Simulation summary

Calculations on Na(Mg) in MgO (magnesia) (space group #225) (charge 0, spin 1/2, about Cs symmetry, nucleus: Mg with 6 O at 2.02 to 2.13 Å, 2.13 Å from the atom with the most spin) with r2SCAN on HSE06 geometries (remark: HSE06, which gave the structure, may spread the hole too far; its structure isn't quite that of the measured centre) yield a CQ(²⁵Mg) of -0.12 MHz and a spin-up minus spin-down electron count in the atom's Voronoi cell of 0.002 electrons.